First-principles data

We ran PBE0-D3(BJ)//ωB97X-D3(BJ) on CFCl⁺ formation from gas-phase CFClI (e⁻ + CFClI → CFCl⁺ + I + 2e⁻) (remark: not checked against measurements) and found that its thermodynamic threshold (T = 0 K) is 11.43 eV.
When a Zn atom (bonded to 4 O; 3.74 Å from the defect) at an O vacancy (charge +2; the missing O was bonded to 1 In and 3 Zn; nearest metals Zn at 1.9 Å, In at 2.1 Å, Zn at 2.2 Å, Zn at 3.1 Å and Zn at 3.2 Å) in non-crystalline In-Zn oxide of metal composition In:Zn = 1:1 is calculated with r2SCAN (remark: such values missed their lab check; a learned potential made the glass), the ⁶⁷Zn quadrupolar coupling constant C_Q is -15.1 MHz and the η$_Q$ is 0.88.
When the reaction [C4H6O2]H* + RuO4 → [C4H6O2]ORuO2(OH)* at a full inhibitor layer of butanoic acid (bound by nPrCOOH + OH* → C4H7O2* + H2O; 3.4 per nm²), less one molecule per cell, on amorphous SiO2 with 4.1 OH per nm² (1.45 nm² cell, gas at 10 Pa) is calculated with transition-state theory on r²SCAN+rVV10 (remark: not checked against measurements; one patch of a glass that a learned potential made; the slab has a lower form; with estimated vibrations), the Arrhenius activation energy E$_a$ with the adsorbed state as initial state, T = 250 °C is 1.08 eV, the log10 of the pre-exponential factor for the reaction from the adsorbed state in s⁻¹ at 250 °C is 12.2, the log10 of the surface reaction rate constant relative to the adsorbed state, k in s⁻¹, T = 250 °C is 1.8, the log10 of the rate constant of the reverse reaction in s⁻¹ at 250 °C is -2.5 and the lg of the reactive collision probability at the surface at 250 °C is -9.1.
When Lu-substituted m-phase ZrO$_2$ (P21/c) with a Lu cation fraction of 6.25% and a compensating O-vacancy fraction of 1.56% (fully relaxed, single Zr$_{30}$Lu$_2$O$_{63}$ SQS) is calculated with LDA (remark: not checked against measurements), the short lattice constant of the pseudocubic cell is 5.102 Å, the intermediate-length cell edge in the pseudocubic setting is 5.185 Å and the maximum pseudocubic lattice parameter is 5.253 Å.
We ran PBE0-D3(BJ)//ωB97X-D3(BJ) on gaseous AlH2(CF3) (name: dihydrido(trifluoromethyl)aluminium) and found that its VIE is 11.15 eV.
We ran r²SCAN+rVV10 on polar orthorhombic (Pca21) ZrO$_2$ with Ti on 6.25% of the cation sites ((001) growth plane, -1% biaxial strain, disorder represented by a single quasi-random Zr$_{30}$Ti$_2$O$_{64}$ supercell) and found that its volume per cation is 33.14 Å3, its mean displacement of the anions along the polar axis from the cubic fluorite positions is 0.294 Å and its mean in-plane stress (tensile positive) is -4.4 GPa.
We ran optB88-vdW//r²SCAN+rVV10 on the reaction RuO4 → RuO4* (in which the surface's Si-N bond parts) at a full inhibitor layer of pivalic acid (bound by tBuCOOH + NH2* → C5H9O2* + NH3; 3.4 per nm²) on amorphous Si3N4 with 4.3 NH2 and 4.3 NH per nm² (1.16 nm² cell) (remark: not checked against measurements; a structure isn't fully relaxed; from a constrained structure, not a true saddle; its edge-sharing tetrahedra may be unusually reactive; one patch of a glass that a learned potential made; other bonds change too; the slab has a lower form) and found that its E$_{TS}$ relative to the separated reactants is 3.77 eV and its change in transition-state energy on inhibition, inhibited minus uninhibited, most favourable site on each surface is 3.58 eV.
We ran ωB97M-V//ωB97X-D3(BJ) on the gas-phase dissociation CoCp(C2H4)2⁻ → Co(C2H4)2⁻ + Cp (remark: not checked against measurements; the double hybrid and the other functionals disagree; spin-contaminated) and found that its ΔE$_{diss}$(0 K) is 2.91 eV.